Compound & Space group & Case & Functional & Remark & Surface energy [J/m²] \\
\hline
(11$\bar{2}$0) F$_6$RaSn surface & R$\bar{3}$, no. 148 & thickness t = 11.3 Å & r²SCAN & doubtful: it includes the strain energy of another functional's geometry & 0.29 \\
(010) Au$_{3}$InSbBi surface & P2$_{1}$/m, #11 & 8.2 Å thin film & GAM & doubtful: it includes the strain energy of another functional's geometry & 0.07 \\
(0001) Sn$_{3}$Ni$_{2}$ surface & P6$_{3}$/mmc, #194 & 6.2 Å thin film & PET-OMat-S (machine-learned potential) & - & 0.67 \\
(001) Pd$_{4}$Cr surface & I4/m, #87 & 7.7 Å thin film & r2SCAN+rVV10 & not the ground state; doubtful: it includes the strain energy of another functional's geometry & 2.03 \\
TaNb2W2Si10 & Fmmm & (010) surface, 8.0 Å film & vdW-DF-cx & doubtful: it includes the strain energy of another functional's geometry & 2.45 \\
PbCd2STe2 & P3m1 & (11-20) surface, 11.7 Å film & PBEsol & - & 0.22 \\
(010) CaBaSi surface & Pnma, #62 & 12.5 Å thin film & MACE-MPA-0+D3(BJ) (machine-learned potential) & - & 0.74 \\
(100) Pd$_{2}$La$_{3}$Si$_{2}$N$_{3}$ surface & I4/mmm, #139 & 7.7 Å thin film & HSE06 & doubtful: it includes the strain energy of another functional's geometry & 1.15 \\
(11$\bar{2}$0) NiRhBa$_{2}$ surface & R3m, #160 & 6.4 Å thin film & r²SCAN & - & 0.66 \\
(010) W$_{4}$VSi$_{10}$ surface & Fmmm, #69 & 7.8 Å thin film & PET-OMat-S (machine-learned potential) & - & 2.25 \\
(100) Al$_{3}$Ca$_{2}$ surface & Fdd2, #43 & 7.6 Å thin film & HSE06 & doubtful: it includes the strain energy of another functional's geometry & 0.84 \\
(110) GaNiRhMn surface & F$\bar{4}$3m, #216 & 4.2 Å thin film & r2SCAN+rVV10 & doubtful: it includes the strain energy of another functional's geometry & 2.02 \\